Computed values

We ran r2SCAN on an O atom (bonded to 1 Ga and 2 Zn; to 1 In, 1 Ga and 2 Zn without the defect; 2.90 Å from the defect) at an O vacancy (charge +2; the missing O was bonded to 1 Ga and 2 Zn; nearest metals Zn at 2.2 Å, Ga at 2.5 Å, Zn at 2.8 Å, Ga at 3.1 Å and Ga at 3.5 Å) in InGaZnO₄ in the amorphous state (remark: such values missed their lab check; a learned potential made the glass) and found that its quadrupole coupling C_Q of ¹⁷O is 4.18 MHz and its field-gradient asymmetry η is 0.76.

We ran PBEsol ΔSCF on r2SCAN+rVV10 geometries on a surface Si atom (bonded to 3 O, and to F of the adsorbate; 1.8 Å below the adsorbate-free surface's top heavy atom) beside reacted PF5 (split into F4HOP (with OH from the slab, with no bond to the surface) and F (on Si)) on low-cristobalite SiO₂ (101) facet terminated by single silanols at 4.9/nm² (coverage 0.61 per nm²) (remark: its lab check passed, but had no case like this; other products may be lower) and found that its core-level Si 2p3/2 binding energy (from the vacuum level of the adsorbate-free surface, calibrated to one measured line) is 108.79 eV and its core-level Si 2p3/2 binding-energy shift (relative to the substrate's own line) is 0.39 eV.

We ran CCSD(T)//ωB97X-D3(BJ) on the gas-phase dissociative ionization e⁻ + LaH(NHMe)2 → LaH(NHMe) + NHMe⁺ (rearranged) + 2 e⁻ (remark: not checked against measurements) and found that its thermochemical threshold energy at 0 K is 9.75 eV.

When the aqueous cleavage of the Si-O bond of Si(CH(CH3)2)(OH)2-OSiH3 (a cluster model of a low-k film or a silane's monolayer) by HF (3 further explicit waters, etchant at 1 mol/L, associative path) is calculated with PBE0-D3(BJ)/SMD//B3LYP-D4 (remark: this method missed its lab check), the Gibbs energy of the reactant complex relative to the separated reactants (25 °C) is 15.7 kJ/mol, the Gibbs energy of the first transition state relative to the separated reactants (Si-F forms and H transfer, 25 °C) is 69.4 kJ/mol, the Gibbs energy of the first intermediate relative to the separated reactants (adduct, 25 °C) is 65.7 kJ/mol, the Gibbs energy of the second intermediate relative to the separated reactants (adduct, 25 °C) is 53.9 kJ/mol, the Gibbs energy of the third transition state relative to the separated reactants (Si-O breaks, 25 °C) is 56.8 kJ/mol and the Gibbs energy of the product complex relative to the separated reactants (25 °C) is 10.0 kJ/mol.

When the reaction Hf(NMe2)4 → Hf(NMe2)3* + NMe2* (Hf(NMe2)4 = tetrakis(dimethylamido)hafnium) at a full inhibitor layer of methoxytrimethylsilane (bound by SiMe3(OMe) → SiC4H11O* + ½ H2; 2.5 per nm²), less one molecule per cell, on Ru(0001) (clean surface) (1.57 nm² cell, gas at 10 Pa) is calculated with transition-state theory on r2SCAN+rVV10 (remark: not checked against measurements; from a constrained structure, not a true saddle; the product can fall back, so it assumes a further step that takes 1 s; with estimated vibrations), the log10 of the net rate per site in s⁻¹, ignoring competing reactions (150 °C) is -3.7, the log10 of the net rate per site in s⁻¹, ignoring competing reactions (250 °C) is -5.6 and the log10 of the net rate per site in s⁻¹, ignoring competing reactions (350 °C) is -7.9.

When a Pb_Ga center in β-gallium sesquioxide (C2/m) (on the 4i site with 6 O neighbours at a mean 2.00 Å) is calculated with DD-RSH-CAM (remark: a further charge may be stable; this method missed its lab check), the highest stable charge is 1 e and the lowest stable charge is -1 e.

When the reaction RuO4 → RuO3* + O* on bare Pt(111) (1.07 nm² cell, gas at 10 Pa) is calculated with transition-state theory on optB88-vdW//r2SCAN+rVV10 (remark: r2SCAN+rVV10 missed its lab check on sticking probabilities; a structure isn't fully relaxed; its electronic state is in doubt; the product can fall back, so it assumes a further step that takes 1 s), the log10 of the net rate per site in s⁻¹, ignoring competing reactions (150 °C) is -2.7, the log10 of the net rate per site in s⁻¹, ignoring competing reactions (250 °C) is -2.2, the log10 of the net rate per site in s⁻¹, ignoring competing reactions (350 °C) is -2.0 and the log10 of the net rate per site in s⁻¹, ignoring competing reactions (450 °C) is -2.1.

When polar orthorhombic Hf₀.₅Zr₀.₅O₂ (space group Pca2₁) ((001) film at -2% biaxial strain, one quasi-random Hf16Zr16O64 cell) is calculated with r2SCAN+rVV10, the effective coordination number of Hf is 6.8, the mean bond length of Hf is 2.117 Å, the effective coordination number of Zr is 6.8, the mean bond length of Zr is 2.129 Å, the effective coordination number of O is 3.4 and the mean bond length of O is 2.121 Å.

We ran CCSD(T)//ωB97X-D3(BJ) on electron-impact cracking of SiBr₂I gas to SiBrI⁺ + Br + 2e⁻ (remark: not checked against measurements) and found that its thermochemical threshold energy at 0 K is 11.10 eV.

When IrH(PF₃)₄(g) + 1/6 CH₃CH(CH₃)OH(g) → Ir(s) + 4 PF₃(g) + 1/2 CH₄(g) + 1/6 H₂O(g) is calculated with ωB97M(2) with measured sublimation enthalpies (remark: the same calculation in ωB97M-V missed its lab check), the reaction enthalpy at 298 K is 2.74 eV.

We ran PBEsol on the hop of a single Ni impurity into an adjacent Rh vacancy in cubic elemental rhodium (Fm3̄m) (2.69 Å jump with fractional vector 0, 0.5, 0.5) (remark: not checked against measurements; not relaxed in its magnetic state) and found that its energy barrier is 1.26 eV.

We ran r2SCAN + transition-state theory with a kT/h prefactor on dangling bond on a silicon atom with two Si and one O nearest neighbors, in the vicinity of the Al₂O₃/Si(001) interface (0.6 Å into the Si from interface 1, the upper (001) face of Si against Al2O3, total charge 0, reaction: Si• + H2 → Si-H + H) (remark: one path at one site in one model; the released atom ends up bonded, not free; may include a change elsewhere in the stack; the same calculation in HSE06 missed its lab check) and found that its log10 of the zero-point-corrected forward rate per second (at 125 °C) is 3.6 and its log10 of the zero-point-corrected forward rate per second (at 400 °C) is 7.6.

We ran r2SCAN + a Boltzmann size-effect model on β-molybdenum monoboride ((101) top surface, current in that plane and perpendicular to [10-1], single crystal with fully diffuse surfaces) (remark: not checked against measurements; its bulk resistivity comes from a calculation that missed its lab check) and found that its thin-film resistivity at 295 K (5 nm thick) is 20.7 μΩ cm, its thin-film resistivity at 295 K (10 nm thick) is 16.5 μΩ cm and its thin-film resistivity at 295 K (20 nm thick) is 14.4 μΩ cm.

When a parallel bilayer of WS2 in AbA BcB stacking (at -1% biaxial strain, sites lettered from the bottom, anions in capitals) is calculated with HSE06 on r2SCAN+rVV10 geometries (remark: not checked against measurements), the computed band gap is 2.14 eV.

When the surface reaction Mo(CO)₂_ads → Mo(CO)_ads + CO_ads over Mo(110) is calculated with optB88-vdW//rev-vdW-DF2 (remark: this method puts whole depositions too far uphill), the reaction energy (each species adsorbed separately) is 0.44 eV.

We ran rev-vdW-DF2 on an adsorbed H atom on the Si-terminated tetragonal MoSi₂(112) surface precovered with 16.9 Si atoms/nm² (1.24 nm² cell) (remark: this method missed its lab check on clean surfaces; the surface itself rearranges; the layer rearranges into a lower form than its reference; the layer has a lower arrangement that the search missed) and found that its formation energy (against H2(g)) is -0.70 eV and its change in adsorption energy from the clean surface (positive if weaker) is -0.18 eV.

When the AlH(CH₃)₂F* + RuF₄* → Al(CH₃)₂F* + RuHF₄* step on the (100) surface of RuAl with Al termination is calculated with optB88-vdW//rev-vdW-DF2 (remark: this method puts whole depositions too far uphill), the reaction energy (each species adsorbed separately) is 0.55 eV.

We ran B2GP-PLYP-D3(BJ)//ωB97X-D3(BJ) on Cl⁻ production by DEA to gas-phase MoCl(CO)₃ with Mo(CO)₃ as the neutral fragment (remark: not checked against measurements) and found that its thermochemical threshold energy at 0 K is 0.01 eV.

When adsorbed SiHCl₃ on bare Ni(111) (coverage 1.20 per nm², intact) is calculated with vdW-DF2 (remark: the same calculation in r2SCAN+rVV10 missed its lab check; at best metastable, as a reacted form is lower in r2SCAN+rVV10), the adsorption energy (negative if bound) is -0.38 eV.

When SiH₄ on the bare (101̄0) surface of wurtzite ZnO (coverage 0.75 per nm², intact) is calculated with r2SCAN+rVV10 (remark: at best metastable, as a reacted form is lower in r2SCAN+rVV10), the deformation energy of the surface is 0.07 eV, the deformation energy of the adsorbate is 0.04 eV, the interaction energy of the deformed adsorbate and surface is -0.64 eV, the nonlocal dispersion term of the adsorption energy is -0.17 eV, the zero-point energy change on adsorption is 0.05 eV and the highest harmonic wavenumber of the adsorbate is 2280 cm-1.

We ran ωB97M-V//r2SCAN+rVV10 on the reaction O-H* + AlMe2(OiPr) → O-AlMe2* + iPrOH (AlMe2(OiPr) = isopropoxodimethylaluminium) at a full inhibitor layer of aniline (bound by aniline + OH* → C6H6N* + H2O; 4.5 per nm²) on amorphous Al₂O₃ surface with an OH density of 7.2 nm⁻² (1.11 nm² cell) (remark: not checked against measurements; a higher saddle may lie on the way; one patch of a glass that a learned potential made; the slab has a lower form) and found that its transition-state energy (relative to the separated reactants) is 1.85 eV, its activation barrier (from the adsorbed state) is 2.46 eV and its shift of the transition-state energy by the inhibitor (inhibited less uninhibited surface, each at its best site) is 4.18 eV.

When the reaction [C4H9S]* + Ru(tmm)(CO)3 → [C4H9S]Ru(tmm)(CO)2* + CO (Ru(tmm)(CO)3 = tricarbonyl(trimethylenemethane)ruthenium) at a full inhibitor layer of butanethiol (bound by BuSH + OH* → C4H9S* + H2O; 3.0 per nm²) on hydroxylated m-ZrO₂(1̄11), bridging OH coverage 4.5 nm⁻² (1.33 nm² cell, gas at 10 Pa) is calculated with transition-state theory on r2SCAN+rVV10 (remark: not checked against measurements; an unconfirmed saddle; with estimated vibrations), the log10 of the net rate per site in s⁻¹, ignoring competing reactions (150 °C) is -12.4, the log10 of the net rate per site in s⁻¹, ignoring competing reactions (250 °C) is -10.2 and the log10 of the net rate per site in s⁻¹, ignoring competing reactions (350 °C) is -8.6.

We ran PBE0-D3(BJ)//ωB97X-D3(BJ) on the AlH(CH₃)Cl···Al(CH₃)Cl₂ product complex formed by gas-phase ligand exchange between AlH(CH₃)₂ and AlCl₃ (singlet) (remark: not checked against measurements) and found that its enthalpy at 298 K relative to the separated reactants is -166.0 kJ/mol.

We ran ωB97X-D3(BJ) on the transition state of the gas-phase oxidative addition MoCp2 + SiH4 → MoH(SiH3)Cp2 (triplet path) and found that its Si-H distance (breaking bond) is 1.61 Å, its Si-H Mayer bond order (breaking bond) is 0.61, its Mo-Si distance (forming bond) is 2.69 Å, its Mo-Si Mayer bond order (forming bond) is 0.49, its Mo-H distance (forming bond) is 1.98 Å and its Mo-H Mayer bond order (forming bond) is 0.32.